Calculated properties

## YAlO3 (Pnma), (010) surface
r2SCAN results
remark: on (010), nearest to O and Y
energy of H2's fragments side by side in r2SCAN: -0.48 eV

## MnIr₃(112̄0) slab (P6₃/mmc)
r2SCAN results
work function: 4.83 eV

## Ba₃In₂O₅Cl₂ (I4/mmm)
r2SCAN results
energy of formation: -2.52 eV per atom

## YBi₂TaO₇ (Imma)
r2SCANh results
computed band gap: 3.32 eV

## LaPt₆Ga₄ (P6̄m2)
r2SCAN results
bulk modulus: 175 GPa

## Ag3CdIn (P21/m)
r2SCAN results
volume: 18.9 Å³ per atom

## NaLaPdO₃ (C2/m)
r2SCAN results
density: 6.17 g/cm³
energy above competing phases: 39 meV/atom
cohesive energy: 5.08 eV/atom

## TaFe2 (P63/mmc)
r2SCAN results
energy of formation: -0.08 eV per atom
experiment: formation enthalpy -57.8 kJ/mol

## Ho₆WO₁₂ (R3̄)
r2SCAN results
density: 9.03 g/cm³
energy above competing phases: -15 meV/atom

## pyrite-type MgTe2 (Pa-3)
G0W0 with spin-orbit coupling results
computed band gap: 2.10 eV

## Ca₂Rh₃Sn₅(100) slab (Cmc2₁)
r2SCAN results
remark: perhaps lowered by a distortion
surface energy: 0.98 J/m²

## Na₂TiTeO₆ (R3)
HSE06 results
net moment: 0.00 μB per atom

## LaPtSn2 (Immm)
r2SCAN results
net moment: 0.00 μB per atom

## GdNiSi₂ (Cmcm)
r2SCAN results
volume: 16.4 Å³ per atom

## Hf₂Ti₃Si₄ (P2₁/c), Heᵢ defect
r2SCAN results
remark: in a cell of 18 atoms
binding energy of one added He atom: -2.81 eV
volume that one added He atom takes up: 5.1 Å³

## Ag₂WSe₄(001) slab (I4̄2m)
r2SCAN+rVV10 results
ionization potential: 5.38 eV